a free-standing α-Al$_{2}$O$_{3}$(10-10) thin film (corundum, R-3c, 12 cation layers) (H$_{2}$O adsorbed on both surfaces at 6 per 62 Å² each, indexed to lattice parameters 4.8, 4.8 and 13.0 Å) was studied in r2SCAN+rVV10 (remark: not checked against measurements), where its ⟨d$_{M}$–OH⟩ for surface μ_3-OH equals 1.97 Å, its avg. OH Bader charge (at the surface, bound to 3 cations) equals -0.86 e, its mean cation–H$_{2}$O bond distance for 1-fold coordinated H$_{2}$O at the surface equals 1.92 Å and its average net charge from Bader analysis of surface H$_{2}$O coordinated to 1 metal center equals -0.07 e. the gas-phase ligand exchange Rh(C2H4)2Cp + Al(CH3)3 → Rh(C2H4)2(CH3) + Al(CH3)2Cp was studied in transition-state theory with Eckart tunneling on r2SCAN-D4//ωB97X-D3(BJ) (remark: not checked against measurements), where its log₁₀ of the second-order rate constant (cm³ molecule⁻¹ s⁻¹) in the infinite-pressure limit at 100 °C equals -26.9, its log₁₀ of the second-order rate constant (cm³ molecule⁻¹ s⁻¹) in the infinite-pressure limit at 200 °C equals -24.6, its log₁₀ of the second-order rate constant (cm³ molecule⁻¹ s⁻¹) in the infinite-pressure limit at 300 °C equals -23.2 and its log₁₀ of the second-order rate constant (cm³ molecule⁻¹ s⁻¹) in the infinite-pressure limit at 400 °C equals -22.1. Within HSE06, Te on Se's site in free-standing monolayer GaSe (remark: such sites, shapes and spins missed their lab check) is found to have a total spin moment, charge state -1 of 1 Bohr magnetons, a nearest-neighbour Te–Ga distance in charge state -1 of 2.63 Å and a Bader partial charge on the Te atom, cell charge -1 of -0.53 e. An In atom (with a share of the trapped electrons; neighbours O at 2.08, 2.20, 2.25 and 2.32 Å; nearest metal In at 2.74 Å; 4.47 Å from the defect) at interstitial H (charge -1; as a hydroxyl; nearest metals Zn at 2.5 Å, In at 2.7 Å, In at 2.7 Å, Zn at 3.1 Å and In at 3.3 Å) in amorphous InGaZnO4 of low density (5.24 g/cm³) was studied in HSE06 ΔSCF on r2SCAN geometries (remark: not checked against measurements; a learned potential made the glass; it may ionize in a larger cell; metals trap two of the electrons, and in HSE06 such forms are almost never as stable as charge +1; includes a lasting rearrangement of the glass; without the cell's charged background, about 0.2 eV higher per unit of positive charge), where its In 3d XPS binding energy shift vs. the mean over In atoms in the defect-free film equals -0.83 eV. Within dielectric-dependent range-separated hybrid r2SCAN, O replacing one Se atom in isolated 1L puckered SnSe (remark: the defect holds the carrier little better than the perfect sheet does; one charge is never the lowest in HSE06 (negative U); such values missed their lab check) is found to have a trap level E$_{t}$ − E$_{v}$ (0/-) of 1.92 eV, a trap depth E$_{c}$ − E$_{t}$ (0/-) of 0.27 eV and a (0/-1) transition level referenced to vacuum of -3.17 eV. Within r2SCAN+rVV10//rev-vdW-DF2, HF_ads on ruthenium (0001) (remark: the same calculation in rev-vdW-DF2 missed its lab check) is found to have an E$_{ad}$ (negative = bound) of -0.33 eV. Within PBEsol, rutile-structured TiO$_{2}$ with 2 aluminum substituted for titanium and 1 missing oxygen atom per 16 formula units (most stable configuration found, (001)-oriented film, 0% in-plane biaxial strain, Cm symmetry, axes of the ideal rutile cell, a ≤ b) (remark: not checked against measurements) is found to have a cell length a of 4.580 Å, a cell length b of 4.580 Å, a unit-cell edge length c of 2.933 Å, a cell volume divided by the number of formula units of 30.76 Å^3 and a maximum angular distortion of the unit cell from 90° of 1.1 degrees. Within transition-state theory on r2SCAN+rVV10, HfCl4 adsorbed on a full inhibitor layer of trimethoxy(phenyl)silane (bound by SiPh(OMe)3 + H* → SiC8H11O2* + CH4O; 2.5 per nm²) on amorphous HfO$_{2}$ with 6.7 OH/nm² (1.19 nm² of surface per supercell) (remark: not checked against measurements; one patch of a glass that a learned potential made; with estimated vibrations) is found to have an Arrhenius activation energy E$_{a}$,des for desorption of the intact molecule, T = 250 °C of 0.96 eV, a log10 of the pre-exponential for desorption of the adsorbed molecule without reaction, in s⁻¹, at 250 °C of 18.7, a decadic logarithm of the molecular desorption rate constant in s⁻¹ at 150 °C of 7.3, a decadic logarithm of the molecular desorption rate constant in s⁻¹ at 250 °C of 9.5 and a decadic logarithm of the molecular desorption rate constant in s⁻¹ at 350 °C of 11.0. the first transition state in the aqueous cleavage of the Si-O bond of SiH(OSiH3)2-OSiH3 (a cluster model of hydrogen silsesquioxane) by water (helped by H3PO4) (3 further explicit waters, etchant at 1 mol/L, associative path; at this point: Si-O forms) was studied in ωB97M-V/SMD//B3LYP-D4, where its Wiberg bond index of the Si–O bond to the leaving group equals 0.70, its IAO charge on the central Si atom equals 1.62 e, its leaving-oxygen IAO charge equals -0.99 e and its Wiberg index of the developing Si···O bond equals 0.23. Within HSE06 + Boltzmann transport with a constant mean free path, Rh$_{2}$Ge in Pnma, orthorhombic (relaxed using the r2SCAN functional, b the shortest axis and c the longest) (remark: the same calculation in r2SCAN missed its lab check) is found to have an ordinary Hall coefficient R$_{0}$ at 295 K in a weak field parallel to a (negative for electron-like carriers) of 2.21 ×10⁻¹⁰ m³/C, a low-field ordinary Hall constant at 295 K for a field applied along the b direction (positive if hole-like) of 0.786 ×10⁻¹⁰ m³/C, a low-field ordinary Hall coefficient R$_{H}$ at 295 K for B ∥ c of -4.08 ×10⁻¹⁰ m³/C and a low-field ordinary Hall constant at 295 K, averaged over field directions (positive if hole-like) of -0.361 ×10⁻¹⁰ m³/C. Within PBEsol, Ti on Hf's site in a stack of monoclinic HfO2(010) between Mo(110) electrodes with 5.6 more O per nm² (3.2 Å from the electrode's outer plane at interface 1, in the monoclinic HfO2, at a site bonded to 7 O, 9.4×10¹³ per cm²) (remark: one site in one model) is found to have a defect-induced gain in Bader electrons of the electrode of -0.06 and a Bader charge of the Ti atom of 2.19 e. Within ωB97M-V//ωB97X-D3(BJ), the homogeneous gas reaction in which Rh(CH$_{2}$CHCH$_{2}$)(CO) oxidatively adds NH$_{3}$ to afford RhH(CH$_{2}$CHCH$_{2}$)(NH$_{2}$)(CO) is found to have a transmission coefficient κ (Eckart tunneling, highest TS, 100 °C) of 1.6, a transmission coefficient κ (Eckart tunneling, highest TS, 200 °C) of 1.4, a transmission coefficient κ (Eckart tunneling, highest TS, 300 °C) of 1.2 and a transmission coefficient κ (Eckart tunneling, highest TS, 400 °C) of 1.2.